{"compound": "CoPt2Fe2", "space_group": "I4mm", "method": "r2SCAN", "formation energy [eV per atom]": -0.26}
{"compound": "orthorhombic ordered GaAs0.8P0.2", "space_group": "Imm2", "method": "r2SCAN", "formation energy [eV per atom]": -0.47}
{"compound": "tetragonal intermetallic Sc3RuPt2", "space_group": "P4/mmm", "method": "SCAN", "remark": "doubtful: it includes the strain energy of another functional's geometry", "formation energy [eV per atom]": -1.29}
{"compound": "Ti2MoNbRu4", "space_group": "P4/mmm", "method": "r2SCAN", "formation energy [eV per atom]": -0.37}
{"compound": "AuGaSnS4", "space_group": "I-4", "method": "HSE06", "remark": "doubtful: it includes the strain energy of another functional's geometry", "formation energy [eV per atom]": -0.44}
{"compound": "rhombohedral intermetallic Ba2ZnAl", "space_group": "R3m", "method": "PET-OMAD-S (machine-learned potential)", "formation energy [eV per atom]": -0.16}
{"compound": "AuPdSb", "space_group": "F-43m", "method": "PET-OMat-S (machine-learned potential)", "formation energy [eV per atom]": -0.07}
{"compound": "tetragonal HfRu2As2 (hafnium ruthenium arsenide)", "space_group": "I4/mmm", "method": "r2SCAN", "formation energy [eV per atom]": -0.37}